First-principles data

LDA run on 1T-TiTe2, germanium-for-tellurium substitution (GeTe), 1-in-18 replacement finished: DOS within ~0.4 eV of E_F = 0.537 states/eV per atom